Crystal & Case & Functional & Computed band gap [eV] \\
\hline
BiSb$_{3}$Te$_{6}$ & sheet, +1% equibiaxial in-plane strain & HSE06 & 1.03 \\